{"compound": "Be1 Cd2 Se1 Te2", "space_group": "#44", "method": "r²SCAN", "density ρ [g cm⁻³]": 5.508, "average nearest-neighbour interatomic distance [Å]": 2.588, "lattice parameter a [Å]": 4.244, "b lattice parameter [Å]": 4.298, "c-axis lattice parameter [Å]": 18.77, "average Be-site bond length (4 nearest neighbors) [Å]": 2.447}
{"compound": "Ti2C (dititanium carbide)", "space_group": "#60", "method": "HSE", "N(E) within ~0.4 eV of EF [states/eV per atom]": 0.479}
{"compound": "BaPdAs2", "space_group": "Cmcm", "method": "DFT-LDA", "N(E) within ~0.2 eV of EF [states/eV per atom]": 0.363}
{"compound": "BSiPN4", "space_group": "R3", "system": "+4.5% biaxial strain in the (10-10) plane", "method": "r2SCAN+D4", "remark": "without LO-TO splitting", "highest-frequency Γ mode without LO–TO splitting [1/cm]": 1228}